Within HSE06 hybrid DFT, a randomly substituted solid solution of Mo(Te1−xOx)2 (x = 0.0335) (P6_3/mmc) is found to have a theoretical bandgap energy of 1.21 eV.
A randomly substituted solid solution of BxRu1−xAs (x = 0.933) (F-43m) was studied in HSE06 hybrid DFT, where its theoretical bandgap energy equals 0.79 eV.